amorphous GeS2, reaction S-S + HCl → S-Cl + H-S of one molecule with one S-S bond, at one 2.06 Å bond picked as typical, with the attacked S bonded to 1 S and 1 Ge, and the leaving S to 1 S and 1 Ge at an angle of 100° to the bond, in the product by r2SCAN+rVV10 (remark: a learned potential made the glass; the molecule splits at another bond first) -> Bader charge on S at the site of attack -0.09 e, net atomic charge of the leaving S from Bader analysis -0.37 e, net atomic charge of the molecule's Cl from Bader analysis -0.28 e, Bader charge on the transferred H atom 0.05 e